Computed values

crystal	symmetry	functional	result
ordered Cd0.4Hg0.4Zn0.2S	R3m, no. 160	r²SCAN+D4	formation enthalpy -0.6 eV/atom
Pd4Zr3P4	I-42m, no. 121	DFT-HSE06	cell volume per atom 17 Å^3/atom